At the PBEsol level, SrNi2P4 in Fddd (r2SCAN structure, axes a < b < c) shows a G/A (ballistic) across (001) of 0.271 ×10¹⁵ S/m², a G/A (ballistic) across (100) of 0.290 ×10¹⁵ S/m², a G/A (ballistic) across (010) of 0.387 ×10¹⁵ S/m², a G/A (ballistic) across (110) of 0.318 ×10¹⁵ S/m², a G/A (ballistic) across (101) of 0.290 ×10¹⁵ S/m² and a G/A (ballistic) across (011) of 0.368 ×10¹⁵ S/m².
At the LAK on r²SCAN geometries level, 4H-SiC (P63mc) with Ga on 1.56% of the Si sites (7.6×10²⁰ cm⁻³) (periodic array of neutral dopants, site beside 4 C (hexagonal), at the undoped r2SCAN lattice, site symmetry 3m, no spin-orbit coupling) (remark: not checked against measurements; another form is close in energy, and other methods may prefer it) shows a Fermi level position below the valence band maximum of 0.114 eV and a CBM position above E_F of 3.070 eV.